1. GaAs (F-43m) with Sn on 6.25% of the As sites (1.4×10²¹ cm⁻³), periodic array of neutral dopants, at the undoped r2SCAN lattice: r²SCAN (remark: not checked against measurements) change from spin-orbit coupling in the Fermi level's depth in the band (undoped host with as many holes in rigid bands) 0.102 eV
2. α-Ga<sub>2</sub>O<sub>3</sub> (R-3c) with a 3.12% Ge fraction on the Ga sublattice (1.3×10²¹ cm⁻³), neutral dopants arranged periodically, cell fixed to the undoped r2SCAN cell: r²SCAN (remark: not checked against measurements) change from spin-orbit coupling in the Fermi level's depth in the band (undoped host with as many electrons in rigid bands) 0.000 eV